First-principles data

When the initial uptake of SnCl4 with no inhibitor on Si(110), with one H on each top Si atom versus amorphous SiO2 with 4.1 OH per nm² (precursor at 10 Pa) is calculated with transition-state theory on r2SCAN+rVV10 (no better than guessing on published processes) (remark: this method missed its lab check on sticking probabilities; first steps on ideal surfaces, not a film's selectivity; one patch of a glass that a learned potential made; the limits are for a further step that takes 1 s or no time; the slab has a lower form; this approach missed its lab check on selectivity; uptake on SiO2 may be too low), the lower limit of log10 of the uptake rate on H-terminated Si(110) over that on SiO2 (250 °C) is -14.4, the lower limit of log10 of the uptake rate on H-terminated Si(110) over that on SiO2 (400 °C) is -11.1, the lower limit of log10 of the uptake rate on H-terminated Si(110) over that on SiO2 (550 °C) is -9.0, the upper limit of log10 of the uptake rate on H-terminated Si(110) over that on SiO2 (250 °C) is -10.1, the upper limit of log10 of the uptake rate on H-terminated Si(110) over that on SiO2 (400 °C) is -7.8 and the upper limit of log10 of the uptake rate on H-terminated Si(110) over that on SiO2 (550 °C) is -6.2.